Calculated properties

- amorphous SiO2 with 4.1 OH per nm², reaction O-H* + HfCp(NMe2)3 → O-Hf(C5H5)(NMe2)2* + HNMe2 (HfCp(NMe2)3 = (cyclopentadienyl)tris(dimethylamido)hafnium) at a full inhibitor layer of 1,2,4-triazole (bound by triazole + OH* → C2H2N3* + H2O; 3.4 per nm²), 1.45 nm² cell: ωB97M-V//r2SCAN+rVV10 (remark: not checked against measurements; a spectator ligand has slipped on or left its metal; one patch of a glass that a learned potential made; the slab has a lower form) ΔEr for forming the adsorbed products from the non-interacting reactants -0.01 eV
- detachment of CH₂CHCH₂ from surface-bound Al(CH₂CHCH₂), with both CH₂CHCH₂ and Al staying adsorbed, on Al/Ni-terminated NiAl(110): rev-vdW-DF2 (remark: this method puts whole depositions too far uphill) energy of reaction with all species adsorbed separately 0.75 eV
- a-Al₂O₃ slab with 7.2 surface OH per nm², reaction O-H* + Ru(EtCp)2 → O-Ru(EtCp)* + EtCpH (Ru(EtCp)2 = bis(ethylcyclopentadienyl)ruthenium), slab cell with a surface area of 1.11 nm²: ωB97M-V//r2SCAN+rVV10 (remark: not checked against measurements; one patch of a glass that a learned potential made; the slab has a lower form) ΔEr for forming the adsorbed products from the non-interacting reactants 0.52 eV, reaction energy including product desorption, relative to the separated reactants 1.45 eV, energy of desorption of the volatile product 0.93 eV
- reaction TaBr₅* + AlH₂* → TaBr₄* + AlH₂Br* on the Al-terminated Al₃Ta(110) surface: r2SCAN+rVV10//rev-vdW-DF2 (remark: this method puts whole depositions too far uphill) energy of reaction with all species adsorbed separately -1.62 eV
- the reaction Ru(cyclo[CH2CHCHCHCHCH])(C6H6)* → Ru(C6H6)* + cyclo[CH2CHCHCHCHCH]* on Ru(10-15): r2SCAN+rVV10//rev-vdW-DF2 (remark: this method puts whole depositions too far uphill) energy of reaction with all species adsorbed separately -0.52 eV
- bare (100) face of TiN, reaction Ru(tmm)(CO)3 → Ru(tmm)(CO)2* + CO* (Ru(tmm)(CO)3 = tricarbonyl(trimethylenemethane)ruthenium) at a full inhibitor layer of 3-hexyne (bound by hexyne → C6H9* + ½ H2; 2.8 per nm²), slab cell with a surface area of 1.78 nm²: optB88-vdW//r2SCAN+rVV10 (remark: not checked against measurements; its electronic state is in doubt) ΔEr for forming the adsorbed products from the non-interacting reactants 0.38 eV
- the reaction CH3C(CH3)NCCH* → CH3C(CH2)NCCH* + H* on Co/Si-terminated CoSi(100): optB88-vdW//rev-vdW-DF2 (remark: not checked against measurements) energy of reaction with all species adsorbed separately -0.03 eV
- reaction Al(N(CH3)2)2(Me-amd)* → Al(N(CH3)2)2* + Me-amd* on Al-terminated RuAl(100), Me-amd: N,N'-dimethylacetamidinate: rev-vdW-DF2 (remark: this method puts whole depositions too far uphill) energy of reaction with all species adsorbed separately -0.25 eV